Computed values

compound & space group & functional & average DOS within approximately ±0.2 eV of the Fermi level [states/eV per atom] \\
\hline
cobalt bismuth sulfide (CoBiS) & Pmn2$_{1}$ & r2SCAN & 0.285 \\
AlB2-type zirconium boride & P6/mmm & SOGGA & 0.102 \\